Within WC, Nb₃Hf₂C₂N₃ (Imm2) is found to have an electronic density of states near the Fermi level (within about 0.2 eV) of 0.412 states/eV per atom.
Within LDA+SOC, titanium arsenide (P6₃/mmc) (-1% uniaxial strain along [1-100]) is found to have an electronic density of states near the Fermi level (within about 0.2 eV) of 0.469 states/eV per atom.
Within vdW-DF-cx, ordered W₀.₅Mo₀.₅N (Pmm2) (+1.5% uniaxial strain along [100]) is found to have an electronic density of states near the Fermi level (within about 0.2 eV) of 0.527 states/eV per atom, an average vF of 5.455 10⁵ m/s, an elastic strain energy of 3.923 meV/atom and a σ_uniaxial (tensile > 0) of 7.922 GPa.
Tl (P63/mmc) was studied in GGA-PBE, where its electronic density of states near the Fermi level (within about 0.2 eV) equals 0.449 states/eV per atom and its average vF equals 10.53 10⁵ m/s.